Simulation summary

FeVO4 [Cmcm] / PBEsol+DMFT at 600 K with no U on the anions, paramagnetic, at long wavelengths / long-wave refractive index by DMFT 2.28
Ge3N4 [P-43m, #215] / HSE / computed least direct gap 3.16 eV
Hg2SbI [I-42d] / r²SCAN+rVV10 / density 7.12 g/cm³ / energy above competing phases 92 meV/atom / cohesive energy 1.51 eV/atom
NiSc4N3 [P4mm, #99] / LDA / density 4.89 g/cm³ / energy above competing phases 43 meV/atom / states at Fermi level 0.21 per eV per atom
CsHg2AlTe4 [P3121, #152] / r²SCAN / density 5.68 g/cm³ / energy above competing phases 23 meV/atom / cohesive energy 2.37 eV/atom
ordered In0.75Al0.25P [I-42m, #121] / r²SCAN / volume 24 Å³ per atom
Hf3RuOs2 [P-3m1, #164] / r²SCAN / volume 17 Å³ per atom
ScTi4C4O [P42/m] / r²SCAN / bulk modulus 234 GPa
ordered Cs2Hg0.5Cd0.5Sn (001) [P42/m, #84] / r²SCAN+rVV10 / ionization energy 1.7 eV
LaWB4 (110) [Pbam, #55] / r²SCAN / work function 3.6 eV
PrNi2AlSi2 [Cmmm, #65] / GGA-PBEsol / formation energy -0.7 eV per atom
K2MgTe2 [Cmc21, #36] / r²SCAN / electronic permittivity 4.15
Al11O15N [P1, #1] / r²SCANh / volume 9 Å³ per atom
B5As4P [I-4, #82] / r²SCAN / formation energy -0.2 eV per atom
MgAlIrS4 (001) [Imma, #74] / r²SCAN (remark: may be polar) / surface energy 0.9 J/m²
HgInAlTe4 [I-4, #82], temperature: 600, bands: hse06, carriers: holes, doping: 19 / strained cells' levels (r²SCAN, without spin-orbit coupling) / holes' deformation potential 2.9 eV
ordered K3Ta1.5Nb1.5O12B2 [Pm, #6] / r²SCAN / volume 13 Å³ per atom
MgAl7O [P4/nmm, #129] / r²SCAN / resistivity times mean free path 9.0 10⁻¹⁶ Ω m² / resistivity times mean free path, along the best axis 6.0 10⁻¹⁶ Ω m² / resistivity times mean free path, along the worst axis 788.6 10⁻¹⁶ Ω m² / spin polarisation of the current, negative for the minority spin 0.00 %
Bi8TiF6 [Pmmn, #59] / r²SCAN / formation energy -1.6 eV per atom
CuRhO2 [R-3m, #166], temperature: 300 / Boltzmann equation in PET-MAD, on a structure that the potential relaxed and DFT didn't / share of the lattice thermal conductivity that is tunnelling between modes at 300 K by the Boltzmann equation in a learned potential 0.23 % / share of the heat-carrying phonons' scattering that is by four-phonon collisions at 300 K by the Boltzmann equation in a learned potential 24.2 % / free path beyond which half of the heat is carried at 300 K by the Boltzmann equation in a learned potential 57.2 nm / lattice thermal conductivity along a at 300 K by the Boltzmann equation in a learned potential 49.86 W/(m K) / lattice thermal conductivity along b at 300 K by the Boltzmann equation in a learned potential 49.86 W/(m K) / lattice thermal conductivity along c at 300 K by the Boltzmann equation in a learned potential 48.93 W/(m K)
La2PbSe [P4/mmm] / GGA-PBEsol / logarithmic mean energy of the phonons that couple, with spin-orbit coupling 10.2 meV / product of λ and the phonons' mean square energy, with spin-orbit coupling 19 meV²
CdGeS2 (10-17) [R-3m, #166] / r²SCAN+rVV10 / surface energy 0.5 J/m²
ZnTh6S4 [Cmcm] / r²SCAN / density 9.36 g/cm³ / energy above competing phases 64 meV/atom / cohesive energy 5.92 eV/atom / states at Fermi level 0.62 per eV per atom
FeMoO3 [R-3, #148] / r²SCAN+U with independent particles and r²SCAN+U's gap, where absorption reaches 1 per μm / photon energy at which absorption reaches 1 per μm 1.68 eV
PS2 [P-3m1, #164], spin-orbit: if heavy / r²SCAN with the coupling to phonons / Sommerfeld coefficient γ in r2SCAN, with any correction for spin-orbit coupling 5.39 mJ/(mol K²)
Fe2VAl [F-43m] / r²SCAN / magnetic moment 0.8 μB per atom
alpha-Mg3Bi2 / r²SCAN / volume 28 Å³ per atom
BiTa3O9 [Pc, #7] / HSE / computed least direct gap 4.43 eV / computed band gap with spin-orbit coupling 4.18 eV / density 8.86 g/cm³ / energy above competing phases 19 meV/atom
CaNd3Sc4Te8 [P63mc, #186] / r²SCAN / formation energy -1.5 eV per atom
LiMgAlO3 (010) [Imm2, #44] / r²SCAN / ionization energy 5.3 eV
W2Tc5Ge2 [I4mm, #107] / linear response in r²SCAN / electron-phonon coupling λ 0.64
Hf4Ti2RhIr5Bi2Sb4 [P-4m2, #115] / r²SCAN with the gap of HSE06, with independent particles / film's extinction coefficient k at 365 nm 2.46 / film's refractive index n at 365 nm 4.07